First-principles data

Formula  Space group  System  Functional  Remark  Result
InGaZnO4 in the amorphous state  -  O atom (bonded to 1 In, 2 Ga and 1 Zn; 2.73 Å from the defect) at an O vacancy holding two H (charge 0; as two H on metals; the missing O was bonded to 2 In, 1 Ga and 1 Zn; nearest metals In at 2.1 Å, Zn at 2.2 Å, Ga at 2.3 Å, In at 2.6 Å and Zn at 3.0 Å)  r²SCAN  not checked against measurements; a learned potential made the glass; with the core hole its sign may differ  O 1s XPS binding energy shift (initial-state approximation) referenced to the mean of all O sites in the defect-free film 0.08 eV; ΔEB(O 1s, initial state) with respect to the same site in the defect-free cell 0.18 eV
clean Ru(0001) surface  -  reaction PC4H11O3* + PC4H10O3* → P2C8H19O5* + H2O* at a full inhibitor layer of butylphosphonic acid (bound by BuPO3H2 → PC4H10O3* + ½ H2; 5.7 per nm²), in-plane cell area 1.57 nm²  rev-vdW-DF2//r2SCAN+rVV10  r2SCAN+rVV10 missed its lab check on layers' densities and losses; other bonds change too; the products may lie far above their lowest places  energy of reaction to the adsorbed products 1.01 eV
reaction Al(EtCp)* → Al* + (EtCp)* on Al/Ir-terminated IrAl(110)  -  -  optB88-vdW//rev-vdW-DF2  the same calculation in rev-vdW-DF2 missed its lab check; the saddle has no imaginary mode on a rigid slab  reaction barrier measured from the adsorbed reactant 1.25 eV; TS energy vs. gas-phase reactant -2.27 eV
an isolated pair of neutral Cu and Mo atoms  -  lowest electronic state found, head-on collision, by centre-of-mass energy  scalar-relativistic Hartree-Fock  not checked against measurements  minimum approach distance at an energy of 3000 eV 0.4284 Å
clean Cu(111) surface  -  full inhibitor layer of diethyl sulfide (bound by Et2S → C4H9S* + ½ H2), surface cell area 1.48 nm², 2.7 molecules nm⁻²  optB88-vdW//r2SCAN+rVV10  r2SCAN+rVV10 missed its lab check on layers' densities and losses; the full layer is unfavourable at 200 °C and 100 Pa  mean ΔE_rxn per molecule -0.09 eV; reaction energy for reinstating the most weakly bound molecule in the layer -0.05 eV
the gas-phase reaction Ti(OiPr)4 → TiH(OiPr)3 + Me2CO  -  -  r2SCAN-D4//PBE0-D3(BJ)  not checked against measurements  heat of reaction at 298 K (ΔH, negative if exothermic) 206.2 kJ mol⁻¹
α-aluminum oxide  -  ruthenium substituting for aluminum  DD-RSH-CAM  -  lowest stable charge state q -5 e
diplatinum silicide  I4/mmm, no. 139  vacancy-mediated Pt self-diffusion jump, 2.79 Å hop along (-0.5, 0.5, 0) in fractional coordinates  r2SCAN + a wind-force scattering model  this method missed its lab check; the scattering model may not suit this case; its sign is often wrong in transition metals; the jump passes through an intermediate minimum  K (= Z*w·ρ, j ∥ jump direction, negative along the electron flow) -120 μΩ·cm